First-principles data

formula, space group, case, method, remark, result
a-In–Ga–Zn–O with cation ratio In:Ga:Zn = 1:1:4, -, "O atom (bonded to 1 In, 1 Ga and 2 Zn; to 1 Ga and 2 Zn without the defect; 3.86 Å from the defect) at interstitial H (charge +1; as a hydroxyl; nearest metals Zn at 2.3 Å, Zn at 2.4 Å, Zn at 2.4 Å, In at 2.5 Å and Zn at 2.6 Å)", HSE06 on r2SCAN geometries, such values missed their lab check; a learned potential made the glass; includes a lasting rearrangement of the glass, quadrupole coupling C_Q of ¹⁷O 3.74 MHz
cadmium telluride (CdTe), F-43m, "negative Frank partial dislocation, b = 1/3⟨111⟩, line direction ⟨110⟩, stacking fault on (111), lowest-energy core structure found, dislocation dipole array with core separation 22 Å", r2SCAN, not checked against measurements, prelogarithmic elastic factor 0.161 eV/Å; excess volume per unit length (mean of the Cd and Te cores) 1.8 Å³/Å
monoclinic hafnium oxide, -, "oxygen divacancy (V_O–V_O), charge state -3, total spin 1/2, O sites with CN = 4 (avg. O–Hf 2.20 Å) and CN = 4 (avg. 2.20 Å), point group ≈ Ci", r2SCAN on HSE06 geometries, -, net spin on all the Hf atoms 0.74 electrons; net spin on all the O atoms 0.26 electrons
the reaction NH2* → NH* + H* on Si-terminated tetragonal MoSi2(112) precovered with 9.7 N per nm², -, 1.24 nm² cell, optB88-vdW//rev-vdW-DF2, "the same calculation in rev-vdW-DF2 missed its lab check on clean surfaces' barriers; the surface itself rearranges; the layer rearranges into a lower form than its reference; the layer has a lower arrangement that the search missed; the barrier may be too high, as the path starts above the reactants' lowest state; may include a further rebuilding of the surface; the barrier may be too low, as DFT didn't follow the whole path", reverse activation barrier from the separately adsorbed products 2.51 eV
gaseous HfCl3(NEt2), -, name: trichloro(diethylamido)hafnium, ωB97M-V without VV10//ωB97X-D3(BJ), -, dipole moment 3.73 D
second transition state in the aqueous cleavage of the Si-O bond of Si(OH)3-OTi(OH)3 (a cluster model of a silicate of Ti) by HF2⁻, -, "3 further explicit waters, etchant at 1 mol/L, associative path; at this point: Si-O breaks", ωB97M-V/SMD//B3LYP-D4, -, Si-O Wiberg bond order (bond to the leaving group) 0.27; intrinsic atomic orbital charge on the central Si 1.92 e; intrinsic atomic orbital charge on the leaving O -0.73 e
gaseous FeI⁺, -, "quintet, cation of: iron monoiodide", ωB97X-D3(BJ), -, zero-point energy 0.020 eV; harmonic wavenumber 329 cm-1
wurtzite AlN with Zn on 4.17% of the cation sites and Ti on 4.17% of the cation sites, -, "stress-free, one quasi-random Al44Zn2Ti2N48 cell, lowest unconstrained path found for polarization reversal in 48 formula units", PBEsol, not checked against measurements, switching barrier 85.1 meV per formula unit
gas-phase reaction SiF4 + N2H4 → SiF3NHNH2 + HF, -, -, transition-state theory with Eckart tunneling on r2SCAN-D4//ωB97X-D3(BJ), the same calculation in ωB97M-V missed its lab check on rates, "log10 of the rate constant in cm³ molecule⁻¹ s⁻¹ (100 °C, high-pressure limit) -26.4; log10 of the rate constant in cm³ molecule⁻¹ s⁻¹ (200 °C, high-pressure limit) -23.7; log10 of the rate constant in cm³ molecule⁻¹ s⁻¹ (300 °C, high-pressure limit) -21.9; log10 of the rate constant in cm³ molecule⁻¹ s⁻¹ (400 °C, high-pressure limit) -20.5"
a-In–Ga–Zn–O with cation ratio In:Ga:Zn = 4:1:1, -, "Zn atom (bonded to 5 O; to 6 O without the defect; 3.80 Å from the defect) at an O vacancy (charge 0; the missing O was bonded to 4 In; nearest metals In at 1.7 Å, In at 1.9 Å, In at 2.4 Å, In at 2.7 Å and In at 3.5 Å)", r2SCAN, not checked against measurements; a learned potential made the glass; with the core hole its sign may differ, initial-state Zn 1s binding-energy shift (relative to its element's mean in the defect-free film) -0.07 eV; initial-state Zn 1s binding-energy shift (relative to the same atom without the defect) 0.21 eV
gas-phase dissociative ionization e⁻ + HMe-amd → CH3NHC(CH3)NCH2 + H⁺ + 2 e⁻, -, "parent molecule: N,N'-dimethylacetamidine", r2SCAN-D4//ωB97X-D3(BJ), -, thermochemical threshold energy at 0 K 17.02 eV
bare TiN(100), -, "surface Ti atom (bonded to 5 N, and to O and Mo of the adsorbate; 0.1 Å above the adsorbate-free surface's top heavy atom) beside the adsorbed product of the step MoO2Cl2 → MoO2Cl* + Cl*, coverage 0.86 per nm²", r2SCAN ΔSCF on r2SCAN+rVV10 geometries, "its lab check passed, but had no case like this; the product may have lower forms", core-level Ti 2p3/2 binding-energy shift (relative to the substrate's own line) 0.12 eV; initial-state part of the Ti 2p3/2 shift (relative to the substrate's own line) -0.15 eV; final-state (screening) part of the Ti 2p3/2 shift (relative to the substrate's own line) 0.27 eV